At the Stillinger-Weber (force field) level, Hg6SSe2Te3 (P3m1, trigonal) shows a Voigt–Reuss–Hill shear modulus of 16.26 GPa, an E_VRH of 43.83 GPa, an elastic constant C11 of 70.02 GPa, an elastic constant C12 of 38.30 GPa, an elastic constant C13 of 34.97 GPa and an elastic constant C33 of 75.76 GPa.